DFT results

When Pd(SO$_{4}$)$_{2}$·2H$_{2}$O (P2$_{1}$/c) is calculated with r2SCAN + SOC, the spin-orbit-induced spin splitting in the valence band is 0.00 meV, the linear spin-splitting coefficient for holes is 0.00 eV Å, the conduction-band spin splitting is 0.00 meV and the spin-splitting coefficient α for conduction electrons is 0.00 eV Å.

When C$_{6}$H$_{5}$N$_{2}$O$_{6}$Rb (P2$_{1}$/c) is calculated with r2SCAN + SOC, the spin-orbit-induced spin splitting in the valence band is 0.00 meV, the linear spin-splitting coefficient for holes is 0.00 eV Å, the conduction-band spin splitting is 0.00 meV and the spin-splitting coefficient α for conduction electrons is 0.00 eV Å.

We ran r2SCAN + SOC on CsCdS$_{3}$C$_{3}$N$_{3}$ (P2$_{1}$/c) and found that its spin-orbit-induced spin splitting in the valence band is 0.00 meV, its linear spin-splitting coefficient for holes is 0.00 eV Å, its conduction-band spin splitting is 0.00 meV and its spin-splitting coefficient α for conduction electrons is 0.00 eV Å.

When VGaO$_{4}$ (Pnc2) is calculated with r2SCAN + SOC, the spin-orbit-induced spin splitting in the valence band is 8 meV and the conduction-band spin splitting is 32 meV.

When C$_{14}$H$_{10}$N$_{4}$O$_{6}$ (P2$_{1}$/c) is calculated with r2SCAN + SOC, the spin-orbit-induced spin splitting in the valence band is 0.00 meV, the linear spin-splitting coefficient for holes is 0.00 eV Å, the conduction-band spin splitting is 0.00 meV and the spin-splitting coefficient α for conduction electrons is 0.00 eV Å.

When BiAcRa$_{2}$O$_{6}$ (R-3) is calculated with r2SCAN + SOC, the spin-orbit-induced spin splitting in the valence band is 0.00 meV, the linear spin-splitting coefficient for holes is 0.00 eV Å, the conduction-band spin splitting is 0.00 meV and the spin-splitting coefficient α for conduction electrons is 0.00 eV Å.

When C10H9Cl2HgN3 (P-1) is calculated with r2SCAN + SOC, the spin-orbit-induced spin splitting in the valence band is 0.00 meV, the linear spin-splitting coefficient for holes is 0.00 eV Å, the conduction-band spin splitting is 0.00 meV and the spin-splitting coefficient α for conduction electrons is 0.00 eV Å.

We ran r2SCAN + SOC on Cs2Ce2CdS6 (C2/m) and found that its spin-orbit-induced spin splitting in the valence band is 0.00 meV, its linear spin-splitting coefficient for holes is 0.00 eV Å, its conduction-band spin splitting is 0.00 meV and its spin-splitting coefficient α for conduction electrons is 0.00 eV Å.

When C$_{7}$H$_{6}$ClNO$_{2}$ (P-1) is calculated with r2SCAN + SOC, the spin-orbit-induced spin splitting in the valence band is 0.00 meV, the linear spin-splitting coefficient for holes is 0.00 eV Å, the conduction-band spin splitting is 0.00 meV and the spin-splitting coefficient α for conduction electrons is 0.00 eV Å.

We ran r2SCAN + SOC on TiLu$_{2}$O$_{5}$ (Pnma) and found that its spin-orbit-induced spin splitting in the valence band is 0.00 meV, its linear spin-splitting coefficient for holes is 0.00 eV Å, its conduction-band spin splitting is 0.00 meV and its spin-splitting coefficient α for conduction electrons is 0.00 eV Å.

We ran r2SCAN + SOC on PtZnNa$_{2}$O$_{4}$ (P2/m) and found that its spin-orbit-induced spin splitting in the valence band is 0.00 meV, its linear spin-splitting coefficient for holes is 0.00 eV Å, its conduction-band spin splitting is 0.00 meV and its spin-splitting coefficient α for conduction electrons is 0.00 eV Å.

When C$_{12}$H$_{32}$S$_{2}$Si$_{4}$ (P-1) is calculated with r2SCAN + SOC, the spin-orbit-induced spin splitting in the valence band is 0.00 meV, the linear spin-splitting coefficient for holes is 0.00 eV Å, the conduction-band spin splitting is 0.00 meV and the spin-splitting coefficient α for conduction electrons is 0.00 eV Å.

We ran r2SCAN + SOC on Bi$_{2}$TeO$_{6}$ (P2$_{1}$/c) and found that its spin-orbit-induced spin splitting in the valence band is 0.00 meV, its linear spin-splitting coefficient for holes is 0.00 eV Å, its conduction-band spin splitting is 0.00 meV and its spin-splitting coefficient α for conduction electrons is 0.00 eV Å.

We ran r2SCAN + SOC on Cd$_{5}$GeCl$_{12}$ (C2/m) and found that its spin-orbit-induced spin splitting in the valence band is 0.00 meV, its linear spin-splitting coefficient for holes is 0.00 eV Å, its conduction-band spin splitting is 0.00 meV and its spin-splitting coefficient α for conduction electrons is 0.00 eV Å.

When Zn(HSeO$_{3}$)$_{2}$·4H$_{2}$O (C2/c) is calculated with r2SCAN + SOC, the spin-orbit-induced spin splitting in the valence band is 0.00 meV, the linear spin-splitting coefficient for holes is 0.00 eV Å, the conduction-band spin splitting is 0.00 meV and the spin-splitting coefficient α for conduction electrons is 0.00 eV Å.

We ran r2SCAN + SOC on ZrSrO$_{3}$ (Pnma) and found that its spin-orbit-induced spin splitting in the valence band is 0.00 meV, its linear spin-splitting coefficient for holes is 0.00 eV Å, its conduction-band spin splitting is 0.00 meV and its spin-splitting coefficient α for conduction electrons is 0.00 eV Å.

When C7H14Cl2N4O2Zn (P-1) is calculated with r2SCAN + SOC, the spin-orbit-induced spin splitting in the valence band is 0.00 meV, the linear spin-splitting coefficient for holes is 0.00 eV Å, the conduction-band spin splitting is 0.00 meV and the spin-splitting coefficient α for conduction electrons is 0.00 eV Å.

When Rb2Tl4O7 (P-31m) is calculated with r2SCAN + SOC, the spin-orbit-induced spin splitting in the valence band is 0.00 meV, the linear spin-splitting coefficient for holes is 0.00 eV Å, the conduction-band spin splitting is 0.00 meV and the spin-splitting coefficient α for conduction electrons is 0.00 eV Å.

When Cd$_{2}$BaCs$_{3}$Cl$_{9}$ (P-3m1) is calculated with r2SCAN + SOC, the spin-orbit-induced spin splitting in the valence band is 0.00 meV, the linear spin-splitting coefficient for holes is 0.00 eV Å, the conduction-band spin splitting is 0.00 meV and the spin-splitting coefficient α for conduction electrons is 0.00 eV Å.

We ran r2SCAN + SOC on CsIF$_{8}$ (P4/nmm) and found that its spin-orbit-induced spin splitting in the valence band is 0.00 meV, its linear spin-splitting coefficient for holes is 0.00 eV Å, its conduction-band spin splitting is 0.00 meV and its spin-splitting coefficient α for conduction electrons is 0.00 eV Å.

When AcMgTcO6 (P312) is calculated with r2SCAN + SOC, the spin-orbit-induced spin splitting in the valence band is 170 meV and the conduction-band spin splitting is 0.00 meV.

When SrN$_{3}$F (P2$_{1}$/m) is calculated with r2SCAN + SOC, the spin-orbit-induced spin splitting in the valence band is 0.00 meV, the linear spin-splitting coefficient for holes is 0.00 eV Å, the conduction-band spin splitting is 0.00 meV and the spin-splitting coefficient α for conduction electrons is 0.00 eV Å.

When Ba2MgHfSe5 (Cmc21) is calculated with r2SCAN + SOC, the spin-orbit-induced spin splitting in the valence band is 6 meV, the linear spin-splitting coefficient for holes is 0.15 eV Å and the conduction-band spin splitting is 0.00 meV.

We ran r2SCAN + SOC on ScAg$_{2}$KCl$_{6}$ (R3) and found that its spin-orbit-induced spin splitting in the valence band is 5 meV, its linear spin-splitting coefficient for holes is 0.11 eV Å and its conduction-band spin splitting is 0.00 meV.